Simulation summary

tetragonal Li-Mg-Ni compound Li₃Mg₄Ni(101) slab (P4/mmm) by r²SCAN → surface energy γ 0.84 J m⁻²
orthorhombic Ca-In-Sn compound Ca₃In₄Sn(001) slab (Cmcm) by r2SCAN+rVV10 → surface energy γ 0.74 J m⁻²
monoclinic CuGa₃As₂Te₂(001) slab (C2) by r2SCAN+rVV10 → surface energy γ 0.68 J m⁻²
o-hafnium(IV) oxide(110) slab (Pca2₁) by r2SCAN+rVV10 → surface energy γ 2.03 J m⁻²
antiperovskite Ce₃AlN(110) slab by r²SCAN → surface energy γ 1.15 J m⁻²
Ca2Mg2As2O (I4/mmm), (001) surface by r²SCAN → surface energy γ 0.53 J m⁻²
ThCo2Ge2 (I4/mmm), (103) surface by r²SCAN → surface energy γ 1.34 J m⁻²
rhombohedral strontium zinc platinum oxide (Sr₃ZnPtO₆) (R3̄c), (112̄0)-oriented surface by r2SCAN+rVV10 → surface energy γ 1.23 J m⁻²
trigonal barium magnesium arsenide (BaMg₅As₄) (P3̄m1), (101̄1)-oriented surface by r2SCAN+rVV10 → surface energy γ 0.72 J m⁻²
orthorhombic Ba-Mg-Au compound BaMg₅Au₃(113) slab (Cmcm) by r²SCAN → surface energy γ 0.72 J m⁻²
rhombohedral sodium indium sulfide (NaInS₂) (R3̄m), (101̄7)-oriented surface by r2SCAN+rVV10 → surface energy γ 0.56 J m⁻²
orthorhombic copper manganese telluride (Cu₂MnTe₃) (Fdd2), (111)-oriented surface by r²SCAN → surface energy γ 0.30 J m⁻²
Sr2AsCl (R-3m), (0001) surface by r2SCAN+rVV10 (remark: may be polar) → surface energy γ 0.78 J m⁻²
MgSnAsP (I212121), (013) surface by r²SCAN → surface energy γ 0.78 J m⁻²
monoclinic Hf-Cu-Ga compound Hf₂CuGa₃(010) slab (Cm) by r²SCAN → surface energy γ 1.73 J m⁻²
tetragonal Ti₄CO(112) slab (I4₁md) by r²SCAN → surface energy γ 2.42 J m⁻²
hexagonal samarium titanium antimonide (Sm₃TiSb₅) (P6₃/mcm), (213̄0)-oriented surface by GGA-PBEsol → surface energy γ 0.76 J m⁻²
Lu(OH)2Cl (P21/m), (001) surface by r2SCAN+rVV10 → surface energy γ 0.40 J m⁻²
monoclinic strontium silicide (Sr₅Si₇) (P2₁/m), (001)-oriented surface by r2SCAN+rVV10 → surface energy γ 0.58 J m⁻²
trigonal Ta-Cr-Al compound Ta₃Cr₈Al(101̄1) slab (P3m1), treated as non-magnetic by r²SCAN → surface energy γ 3.45 J m⁻²
BeGeSbP (Cc), (10-1) surface by r²SCAN (remark: may be polar) → surface energy γ 0.83 J m⁻²
V₂SnC MAX phase(101̄0) slab by GGA-PBEsol (remark: perhaps lowered by a distortion) → surface energy γ 1.70 J m⁻²
rhombohedral BaSn(BO₃)₂(011̄2) slab (R3̄) by r²SCAN → surface energy γ 0.84 J m⁻²
hexagonal gadolinium ruthenium boride (GdRu₃B₂) (P6/mmm), (202̄1)-oriented surface by r²SCAN → surface energy γ 2.25 J m⁻²